Ta5WCo4 (space group P4/mmm); GAM (remark: doubtful); density of states within about 0.2 eV of the Fermi level: 1.295 states/eV per atom